As measured, GeO2 (rutile, P42/mnm) has an optical gap of 5.35 eV (direct-allowed transition).
Task: estimate the DD-RSH-CAM result for germania (P2₁).
Answer: calculated smallest direct gap 8.177 eV

Q: What does HSE06 hybrid DFT give for As3 Ga7 P2 Sb2 (Cm) (external pressure of 1 GPa)?
A: The calculated smallest direct gap is 1.022 eV and the median energy of the optical transitions is 4.590 eV.

Q: What does mBEEF give for AlSH (P1) (on the lattice of GaSH)?
A: The calculated smallest direct gap is 3.194 eV.

Task: estimate the evGW@r2SCAN result for Cd1 Mg1 Se6 Zn4 (P3m1).
Answer: calculated smallest direct gap 2.425 eV

In the lab, unstrained Cd1 Mo1 O6 Te1 (tetragonal, P-421m) shows a band gap of 3.59 eV.
Q: What does HSE06 hybrid DFT give for Cd1 Mo1 O6 Te1 (P4̄2₁m) ([110] axis strained by +3%, remaining dimensions unchanged)?
A: The calculated smallest direct gap is 4.447 eV.

Task: estimate the sX-LDA result for AlB2As3 (P63mc).
Answer: calculated smallest direct gap 0.945 eV and median energy of the optical transitions 5.393 eV

In experiments on Mg2GeO4 (spinel, Fd-3m), the optical gap is 5.1 eV (film, spectroscopic ellipsometry).
Task: estimate the HLE17 result for Mg2GeO4 (Fd-3m) (at 5 GPa).
Answer: calculated smallest direct gap 4.335 eV

Q: What does DD-RSH-CAM give for CuC2N3 (Cmcm) (+3.6% shear strain between [001] and [100])?
A: The calculated smallest direct gap is 4.908 eV and the median energy of the optical transitions is 8.481 eV.

Task: estimate the M06-SX result for Mg2 O4 Sn1 Zn1 (P2/m) (external pressure of 4 GPa).
Answer: calculated smallest direct gap 2.315 eV

Task: estimate the HSE06 hybrid DFT result for ordered In₀.₂₅Ga₀.₅Al₀.₂₅As (P4̄2m).
Answer: calculated smallest direct gap 1.362 eV, elastic constant C44 53.21 GPa, Poisson's ratio (Hill average) 0.269, Vickers hardness (empirical estimate) 6.273 GPa, longitudinal speed of sound in a polycrystal 5.122 km/s and transverse speed of sound in a polycrystal 2.881 km/s

Q: What does HSE06 hybrid DFT give for Ge2 Ni1 Pt1 Zr2 (R3m)?
A: The calculated smallest direct gap is 1.698 eV and the hole mass (harmonic mean over directions) is 0.502 m_e.

Task: estimate the r2SCAN meta-GGA result for ordered In₀.₈Al₀.₁Ga₀.₁P₀.₆Sb₀.₄ (C2).
Answer: calculated smallest direct gap 0.300 eV

Task: estimate the HSE06 hybrid DFT result for As2 In3 Li1 S2 (P4̄m2).
Answer: calculated smallest direct gap 1.262 eV

Task: estimate the HSE06+D3 result for C₁₄H₁₀N₄O₄ (P1̄) (external pressure of 1 GPa).
Answer: calculated smallest direct gap 4.213 eV

Task: estimate the HSE06 hybrid DFT result for H1 K1 P1 (P1) ([100] axis strained by +3%, remaining dimensions unchanged).
Answer: calculated smallest direct gap 2.924 eV

Q: What does DD-RSH-CAM give for ordered Cd₀.₇₅Mg₀.₂₅S₀.₅Te₀.₅ (Pmm2) (+1.6% (100) biaxial strain, out-of-plane dimension fixed)?
A: The calculated smallest direct gap is 1.810 eV.

Task: estimate the WC result for Ga3 Ge2 O14 Sr3 Ta1 (P321) (+3% (0001) biaxial strain).
Answer: calculated smallest direct gap 3.434 eV

Task: estimate the M06 result for titanite-type CaGe₂O₅ (C2/c).
Answer: calculated smallest direct gap 5.327 eV

Task: estimate the HSE12 result for Br1 Pd1 S1 (C2/m) (-1.5% (001) biaxial strain).
Answer: calculated smallest direct gap 2.131 eV

Q: What does LAK give for ordered AlAs₀.₇₅Sb₀.₂₅ (R3m) (-2% [0001] uniaxial strain)?
A: The calculated smallest direct gap is 1.368 eV.

Q: What does evGW0@r2SCAN give for Hg1 Pb3 S5 Sn1 (R3m)?
A: The calculated smallest direct gap is 0.690 eV.

Task: estimate the HSE06+D3(BJ) result for Al2 As2 Ga1 P1 (Imm2) (shear strain of +6.75% between the [100] and [001] directions).
Answer: calculated smallest direct gap 2.213 eV

Q: What does revM11 give for Cs2Cu2ZrTe4 (C222) (-2.25% biaxial strain in the (001) plane)?
A: The calculated smallest direct gap is 6.796 eV.

Task: estimate the r2SCAN meta-GGA result for Al1 As1 Ga6 P6 (R3m).
Answer: calculated smallest direct gap 1.746 eV